Simulation summary

monazite-type PbSeO4, (001) slab, 3.5 Å thick film / HSE06 / surface energy per unit area 0.2 J/m²
LaCuIrGe2 (I-4m2, No. 119), (100) slab, 4.2 Å thick film / r2SCAN+SOC / surface energy per unit area 1.1 J/m²
MgPtGa3 (I4mm, No. 107), (100) slab, 7.6 Å thick film / r2SCAN / surface energy per unit area 0.9 J/m²
RaCoN3 (C2/m, No. 12), (010) slab, 4.5 Å thick film / r2SCAN / surface energy per unit area 0.4 J/m²
Y2Au2Sn (P42/mnm, No. 136), (101) slab, 10.7 Å thick film / PBEsol / surface energy per unit area 1.1 J/m²
BaCaSn (Pnma), (010) surface, 7.9 Å film / MACE-MPA-0 (machine-learned potential) / surface energy per unit area 0.5 J/m²
Al4PAs3 (P3m1, No. 156), (11-20) slab, 4.0 Å thick film / SCAN+rVV10 (remark: doubtful: it includes the strain energy of another functional's geometry) / surface energy per unit area 0.8 J/m²
CdCN2 (R-3m, No. 166), (11-20) slab, 15.9 Å thick film / r2SCAN / surface energy per unit area 0.6 J/m²